First-principles data

[MACE-MPA-0 (machine-learned potential)] MnFeNi6 (P4/mmm, No. 123), [001] axis strained uniaxially by +3.6%: strain energy = 8.670 meV/atom, uniaxial stress (tension positive) = 7.157 GPa
[optB88-vdW] Th2Sn (I4/mcm, No. 140) (remark: doubtful: it includes the strain energy of another functional's geometry): formation energy per atom = -0.45 eV per atom
[PBE+U] Gd2ScNbO7 (Imma, No. 74): calculated band gap on the k-point mesh, which may exceed the true gap (0 if below 0.1 eV) = 2.37 eV
[GGA-PBE] NaLiO (F-43m, No. 216): average volume per atom = 11.8 Å3/atom
[RPBE] MgZn2O3 (P3m1, No. 156) (remark: doubtful: it includes the strain energy of another functional's geometry): formation energy per atom = -1.68 eV per atom
[HSEsol] LaScBr4Cl2 (Pm): calculated minimum vertical band gap = 3.597 eV
[r²SCANh] CuZn2GaS4 (I-42m, No. 121): calculated band gap = 2.55 eV
[LDA] L11 NiCu (R-3m), -3.6% biaxial strain in the (0001) plane, other dimensions held (remark: doubtful): magnetic moment = 0.00 μB/atom
[PET-OMat-S (machine-learned potential)] CuPbP2 (I-42d, No. 122): elastic stiffness c44 = 27.77 GPa
[GGA-PBE] ordered InSe0.75S0.25, 2D sheet (remark: doubtful): electron affinity = 4.61 eV
[LDA] K2NiF4-type C2S: m_e* = 0.61 m_e
[GGA-PBEsol] Sn (Fm-3m): lattice parameter a = 4.739 Å, ρ = 7.410 g/cm^3, mean nearest-neighbour distance = 3.351 Å, shortest bond length from Sn to its first coordination sphere = 3.351 Å, largest Sn–ligand distance in the first coordination shell = 3.351 Å; vs measured: Sn (phase not stated): density = 7.3 g/cm³ (293 K, higher of two allotrope values)